amorphous In-Ga-Zn-O (In:Ga:Zn = 2:1:2), In atom (bonded to 5 O; to 4 O without the defect; 3.13 Å from the defect) at an O vacancy (charge +2; the missing O was bonded to 1 In, 1 Ga and 2 Zn; nearest metals Ga at 2.1 Å, Zn at 2.4 Å, In at 2.6 Å, Zn at 2.8 Å and In at 3.1 Å); DFT (r2SCAN) (remark: not checked against measurements; a learned potential made the glass; includes a lasting rearrangement of the glass; without the cell's charged background, about 0.2 eV higher per unit of positive charge; with the core hole its sign may differ); initial-state In 1s core-level binding energy shift relative to the In average in the defect-free film -0.30 eV; change in the atom's initial-state In 1s binding energy on introducing the defect 0.03 eV
amorphous In-Ga-Zn-O (In:Ga:Zn = 5:1:3), In atom (bonded to 5 O; 3.41 Å from the defect) at an O vacancy holding two H (charge 0; as two H on metals; the missing O was bonded to 2 In, 1 Ga and 1 Zn; nearest metals Zn at 2.1 Å, Ga at 2.1 Å, In at 2.2 Å, In at 2.3 Å and In at 3.4 Å); DFT (r2SCAN) (remark: not checked against measurements; a learned potential made the glass; with the core hole its sign may differ); initial-state In 1s core-level binding energy shift relative to the In average in the defect-free film 0.23 eV; change in the atom's initial-state In 1s binding energy on introducing the defect 0.01 eV
amorphous In-Ga-O with In:Ga = 3:1, In atom (bonded to 5 O and 1 H; to 5 O without the defect; 2.32 Å from the defect) at an O vacancy holding one H (charge -1; as H on metal; the missing O was bonded to 4 In; nearest metals In at 1.7 Å, In at 2.3 Å, In at 2.4 Å, In at 2.7 Å and In at 3.2 Å); DFT (r2SCAN) (remark: not checked against measurements; a learned potential made the glass; it may ionize in a larger cell; metals trap two of the electrons, and in HSE06 such forms are almost never as stable as charge +1; without the cell's charged background, about 0.2 eV higher per unit of positive charge; with the core hole its sign may differ); initial-state In 1s core-level binding energy shift relative to the In average in the defect-free film -0.19 eV; change in the atom's initial-state In 1s binding energy on introducing the defect 0.07 eV
amorphous In-Zn oxide (In:Zn = 2:1), In atom (with a share of the trapped electrons; neighbours O at 2.20, 2.20, 2.25 and 2.30 Å; nearest metal Zn at 2.60 Å; 1.84 Å from the defect) at an O vacancy (charge 0; the missing O was bonded to 1 In and 2 Zn; nearest metals Zn at 1.7 Å, In at 1.8 Å, Zn at 2.4 Å, In at 3.5 Å and In at 3.5 Å); DFT (r2SCAN) (remark: not checked against measurements; a learned potential made the glass; includes a lasting rearrangement of the glass; with the core hole its sign may differ); initial-state In 1s core-level binding energy shift relative to the In average in the defect-free film 0.31 eV; change in the atom's initial-state In 1s binding energy on introducing the defect 0.22 eV
amorphous In-Ga-O with In:Ga = 2:1, In atom (bonded to 6 O; 3.39 Å from the defect) at an O vacancy holding one H (charge -1; as H on metal; the missing O was bonded to 1 In and 2 Ga; nearest metals Ga at 1.8 Å, Ga at 2.0 Å, In at 2.4 Å, Ga at 2.8 Å and In at 3.1 Å); DFT (r2SCAN) (remark: not checked against measurements; a learned potential made the glass; it may ionize in a larger cell; metals trap two of the electrons, and in HSE06 such forms are almost never as stable as charge +1; without the cell's charged background, about 0.2 eV higher per unit of positive charge; with the core hole its sign may differ); initial-state In 1s core-level binding energy shift relative to the In average in the defect-free film 0.07 eV; change in the atom's initial-state In 1s binding energy on introducing the defect -0.11 eV
amorphous In2O3, In atom (bonded to 6 O; 3.02 Å from the defect) at interstitial H (charge -1; as a hydroxyl; nearest metals In at 2.5 Å, In at 2.6 Å, In at 2.8 Å, In at 2.8 Å and In at 3.0 Å); DFT (r2SCAN) (remark: not checked against measurements; a learned potential made the glass; it may ionize in a larger cell; metals trap two of the electrons, and in HSE06 such forms are almost never as stable as charge +1; includes a lasting rearrangement of the glass; without the cell's charged background, about 0.2 eV higher per unit of positive charge; with the core hole its sign may differ); initial-state In 1s core-level binding energy shift relative to the In average in the defect-free film 0.03 eV; change in the atom's initial-state In 1s binding energy on introducing the defect 0.02 eV
amorphous In-Zn-O with In:Zn = 1:2, In atom (bonded to 6 O; 3.38 Å from the defect) at interstitial H (charge -1; as H on metal; nearest metals Zn at 1.6 Å, Zn at 1.9 Å, In at 2.2 Å, Zn at 3.0 Å and In at 3.4 Å); DFT (r2SCAN) (remark: not checked against measurements; a learned potential made the glass; usually not the lowest form at this charge; without the cell's charged background, about 0.2 eV higher per unit of positive charge; with the core hole its sign may differ); initial-state In 1s core-level binding energy shift relative to the In average in the defect-free film -0.27 eV; change in the atom's initial-state In 1s binding energy on introducing the defect -0.24 eV
amorphous In-Ga oxide (In:Ga = 1:2), In atom (bonded to 6 O; 4.00 Å from the defect) at an O vacancy holding one H (charge -1; as H on metal; the missing O was bonded to 1 In and 2 Ga; nearest metals Ga at 1.8 Å, In at 2.1 Å, Ga at 2.4 Å, In at 3.0 Å and Ga at 3.6 Å); DFT (r2SCAN) (remark: not checked against measurements; a learned potential made the glass; it may ionize in a larger cell; metals trap two of the electrons, and in HSE06 such forms are almost never as stable as charge +1; without the cell's charged background, about 0.2 eV higher per unit of positive charge; with the core hole its sign may differ); initial-state In 1s core-level binding energy shift relative to the In average in the defect-free film -0.35 eV; change in the atom's initial-state In 1s binding energy on introducing the defect 0.08 eV